Calculated properties

compound  system  functional  remark  result
amorphous Al2O3 surface at a coverage of 7.2 F atoms per nm²  surface Al atom (bonded to 3 O and F, and to F of the adsorbate; 3.2 Å below the adsorbate-free surface's top heavy atom) beside reacted XeF2 (split into Xe (with no bond to the surface) and 2 × F (on Al)), surface concentration Γ = 0.90 nm⁻²  HSE06 ΔSCF on r2SCAN+rVV10 geometries  its lab check passed, but had no case like this; one small patch, and a learned potential made the glass; the surface is metastable, as it has a lower form; its calibration, in a metal, may not carry over; other products may be lower  Al 2p3/2 binding energy (referenced to the vacuum level of the adsorbate-free surface, calibrated to one measured line) 82.27 eV
pristine TiN(100)  Al atom (bonded to 3 C, and to N of the surface) of intact adsorbed AlMe3, surface concentration Γ = 0.86 nm⁻²  PBEsol ΔSCF on r2SCAN+rVV10 geometries  its lab check passed, but had no case like this; its calibration, in a metal, may not carry over  Al 2p3/2 binding energy (referenced to the Fermi level, calibrated to one measured line) 73.25 eV
amorphous SiO2 with 4.1 OH per nm²  Al atom (bonded to 3 C, and to O of the surface) of intact adsorbed AlEt3, coverage 0.69 per nm²  HSE06 ΔSCF on r2SCAN+rVV10 geometries  its lab check passed, but had no case like this; one small patch, and a learned potential made the glass; the surface is metastable, as it has a lower form; its calibration, in a metal, may not carry over; at best metastable, as a reacted form is lower  Al 2p3/2 binding energy (referenced to the vacuum level of the adsorbate-free surface, calibrated to one measured line) 77.64 eV
bare AlN(10-10)  surface Al atom (bonded to 3 N, and to O of the adsorbate; 0.1 Å below the adsorbate-free surface's top heavy atom) beside intact adsorbed acetylacetone (enol), coverage 1.08 per nm²  r2SCAN ΔSCF on r2SCAN+rVV10 geometries  its lab check passed, but had no case like this; its calibration, in a metal, may not carry over; at best metastable, as a reacted form is lower  Al 2p3/2 binding energy (referenced to the vacuum level of the adsorbate-free surface, calibrated to one measured line) 78.08 eV